DFT results

Calculations on the (Fe_Sr + Sr_Fe) defect complex in Sr4Fe4O11 (Cmmm) (charge: 0) with r²SCAN+U yield a ΔE for site exchange of a nearby atom pair of 3.94 eV. Calculations on the (Au_In + In_Au) defect complex in Au3In2 (P-3m1) (charge: 0) with r2SCAN yield a ΔE for site exchange of a nearby atom pair of 0.50 eV. With r2SCAN, we obtain for the (Si_Ti + Ti_Si) defect complex in Ti3SiN (Cmcm) (charge: 0) a ΔE for site exchange of a nearby atom pair of 5.31 eV. With r2SCAN, we obtain for the (Al_Cu + Cu_Al) defect complex in L12 Cu3Al (charge: 0) a ΔE for site exchange of a nearby atom pair of 0.52 eV. Calculations on the (Ag_Hg + Hg_Ag) defect complex in AgHg2InTe4 (I-42m) (charge: 0) with r²SCAN+rVV10 yield a ΔE for site exchange of a nearby atom pair of 0.13 eV. With r²SCAN+U, we obtain for Fe and Nb on each other's sites in FeNbO4 (C2/m) (charge: 0) a ΔE for site exchange of a nearby atom pair of 1.22 eV. With r2SCAN, we obtain for the (Ga_Mn + Mn_Ga) defect complex in Mn2Ga5 (P4/mbm) (charge: 0) a ΔE for site exchange of a nearby atom pair of 1.65 eV. With r2SCAN, we obtain for C and W on each other's sites in W2C (P-31m) (charge: 0) (remark: ends as another defect, in which an exchanged atom lies far from the site that it was given) a ΔE for site exchange of a nearby atom pair of 9.17 eV. With r2SCAN, we obtain for the (In_Ni + Ni_In) defect complex in LaNiIn4 (Cmcm) (charge: 0) a ΔE for site exchange of a nearby atom pair of 1.57 eV. Calculations on Al and Ga on each other's sites in Ga7AlP8 (F-43m) (charge: 0) with r2SCAN yield a ΔE for site exchange of a nearby atom pair of 0.00 eV. Calculations on the (Fe_Pt + Pt_Fe) defect complex in antiperovskite Fe3PtN (charge: 0) with r2SCAN yield a ΔE for site exchange of a nearby atom pair of 1.87 eV. With r2SCAN, we obtain for the (Al_Ga + Ga_Al) defect complex in ordered Ga0.25Al0.75N (Pmn21) (charge: 0) a ΔE for site exchange of a nearby atom pair of 0.02 eV. With r²SCAN+U, we obtain for the (Cr_Sr + Sr_Cr) defect complex in gillespite-type SrCrSi4O10 (charge: 0) (remark: ends as another defect, in which an exchanged atom lies far from the site that it was given) a ΔE for site exchange of a nearby atom pair of 2.49 eV. Calculations on the (Mo_Se + Se_Mo) defect complex in 3R-MoSe2 (charge: 0) with r²SCAN+rVV10 yield a ΔE for site exchange of a nearby atom pair of 8.01 eV. With r2SCAN, we obtain for Ba and Sr on each other's sites in BaSrSi (Pnma) (charge: 0) a ΔE for site exchange of a nearby atom pair of 0.20 eV. With r²SCAN+rVV10, we obtain for As and Si on each other's sites in Sr3Si2As4 (C2/c) (charge: 0) a ΔE for site exchange of a nearby atom pair of 2.22 eV. With r2SCAN, we obtain for the (Mg_Sr + Sr_Mg) defect complex in SrMgSn (Pnma) (charge: 0) a ΔE for site exchange of a nearby atom pair of 1.73 eV. With r²SCAN+rVV10, we obtain for the (Se_W + W_Se) defect complex in 3R-WSe2 (R3m) (charge: 0) a ΔE for site exchange of a nearby atom pair of 8.54 eV. With r2SCAN, we obtain for the (Cr_Ir + Ir_Cr) defect complex in Cr3Ir (Pm-3n) (charge: 0) a ΔE for site exchange of a nearby atom pair of 0.94 eV. Calculations on the (Ag_Ga + Ga_Ag) defect complex in Y3Ag3Ga8 (Immm) (charge: 0) with r2SCAN yield a ΔE for site exchange of a nearby atom pair of 0.23 eV. With r2SCAN, we obtain for the (Mg_U + U_Mg) defect complex in double perovskite Ba2MgUO6 (charge: 0) a ΔE for site exchange of a nearby atom pair of 3.37 eV. With r2SCAN, we obtain for the (Ge_Nb + Nb_Ge) defect complex in Ca7Ge2NbN9 (P21/m) (charge: 0) a ΔE for site exchange of a nearby atom pair of 1.48 eV. Calculations on the (Cu_In + In_Cu) defect complex in CuIn2PSe2 (I-4m2) (charge: 0) with r²SCAN+rVV10 yield a ΔE for site exchange of a nearby atom pair of 0.37 eV. Calculations on Co and Cu on each other's sites in CaCu3Co4O12 (Im-3) (charge: 0) with r²SCAN+U yield a ΔE for site exchange of a nearby atom pair of 0.48 eV. Calculations on the (Cd_Hg + Hg_Cd) defect complex in ordered Hg0.8Cd0.2Te (P3m1) (charge: 0) with r²SCAN+rVV10 yield a ΔE for site exchange of a nearby atom pair of 0.00 eV. Calculations on Mg and Zn on each other's sites in Sr2Mg12Zn7 (P-6) (charge: 0) with r2SCAN yield a ΔE for site exchange of a nearby atom pair of 0.28 eV. Calculations on the (Ga_In + In_Ga) defect complex in CuAu-ordered In0.5Ga0.5Sb (charge: 0) with r²SCAN+rVV10 yield a ΔE for site exchange of a nearby atom pair of -0.10 eV. With r2SCAN, we obtain for As and Sn on each other's sites in rock-salt SnAs (Fm-3m) (charge: 0) a ΔE for site exchange of a nearby atom pair of 1.09 eV. Calculations on the (P_Se + Se_P) defect complex in Ca2P2Se6 (P21/c) (charge: 0) with r2SCAN yield a ΔE for site exchange of a nearby atom pair of 3.60 eV. Calculations on the (In_Ni + Ni_In) defect complex in YNiIn2 (Cmcm) (charge: 0) with r2SCAN yield a ΔE for site exchange of a nearby atom pair of 1.40 eV. With r2SCAN, we obtain for the (Co_Ti + Ti_Co) defect complex in TiCoP (Pnma) (charge: 0) a ΔE for site exchange of a nearby atom pair of 3.59 eV. Calculations on Ca and Zn on each other's sites in CaZnSi3O8 (P-1) (charge: 0) with r2SCAN yield a ΔE for site exchange of a nearby atom pair of 1.69 eV.